DFT results

Os₄BaNaP₄ (Cmmm, no. 65) / PBEsol, Reuss's bound at 300 K / PBEsol-calculated K_Reuss at room temperature: 63 GPa
GaMo₅Ge₂ (I4/mcm, no. 140) / PBEsol, Reuss's bound at 300 K / PBEsol-calculated K_Reuss at room temperature: 222.4 GPa
Tc₂ZrPa (Fm3̄m, no. 225) / PBEsol, Reuss's bound at 300 K / PBEsol-calculated K_Reuss at room temperature: 174 GPa
PtSrP (P6₃/mmc, no. 194) / PBEsol, Reuss's bound at 300 K / PBEsol-calculated K_Reuss at room temperature: 84 GPa
Y3Tc (Pnma) / PBEsol, Reuss's bound at 300 K / PBEsol-calculated K_Reuss at room temperature: 61.7 GPa
Li2Ti3CuBi3 (P63/mcm) / PBEsol, Reuss's bound at 300 K / PBEsol-calculated K_Reuss at room temperature: 70.4 GPa
Pd₂YGe₂ (I4/mmm, no. 139) / PBEsol, Reuss's bound at 300 K / PBEsol-calculated K_Reuss at room temperature: 116.9 GPa